Simulation summary

vdW-DF3-opt1 run on Cd5ZnSe5Te [P1], sulfur incorporated on the selenium sublattice (S_Se) (site 2 of 5), 1-in-10 replacement (remark: doubtful: it includes the strain energy of another functional's geometry) finished: energy of substitution = -0.2 eV
PBEsol run on VWTaC3 [P3m1], tin incorporated on the vanadium sublattice (Sn_V), 1-in-4 replacement finished: energy of substitution = 5.5 eV
r2SCAN+rVV10 run on NbTe2 (niobium ditelluride), indium incorporated on the niobium sublattice (In_Nb) in a sheet, 1-in-12 replacement (remark: doubtful: it includes the strain energy of another functional's geometry) finished: energy of substitution = 1.9 eV
r2SCAN run on InGa2Al4N7 [R3m], selenium incorporated on the nitrogen sublattice (Se_N) (site 5 of 7), 1-in-21 replacement finished: energy of substitution = 3.9 eV
r2SCAN run on ZrTiSe4 [P2/m], As substituting for Se (next to 1 Ti and 2 Zr), 1 in 16 (remark: doubtful: it includes the strain energy of another functional's geometry) finished: energy of substitution = 2.0 eV
r2SCAN run on BaZnPb [P63/mmc], cadmium incorporated on the zinc sublattice (Cd_Zn), 1-in-8 replacement finished: energy of substitution = -0.1 eV
PBEsol run on Hf3Ta4C7 [P-1], Zr substituting for Hf (site 2 of 2), 1 in 6 finished: energy of substitution = 0.1 eV
r2SCAN run on Ti2Ag [I4/mmm], rhenium incorporated on the titanium sublattice (Re_Ti), 1-in-18 replacement finished: energy of substitution = 0.7 eV
r2SCAN run on GeSi11 [R3], arsenic incorporated on the germanium sublattice (As_Ge), 1-in-4 replacement (remark: doubtful) finished: energy of substitution = 0.5 eV
PBEsol run on AuOCl (gold oxychloride) [R-3], phosphorus incorporated on the oxygen sublattice (P_O), 1-in-12 replacement finished: energy of substitution = 0.9 eV
vdW-DF-cx run on NaYP2O7 (sodium yttrium pyrophosphate) [P21], silicon incorporated on the phosphorus sublattice (Si_P) (site 1 of 2), 1-in-8 replacement (remark: doubtful: it includes the strain energy of another functional's geometry) finished: energy of substitution = 1.1 eV
r2SCAN run on Fe2CoAl [Pmmm], Zn substituting for Al, 1 in 8 (remark: doubtful: it includes the strain energy of another functional's geometry) finished: energy of substitution = 1.1 eV